Computed values

Pb5S2Se4Sn (P2/m)
functional: DFT-r2SCAN
energy of mixing from Pb5SnS6 and Pb5SnSe6 in the P2/m structure: 9.836 meV/atom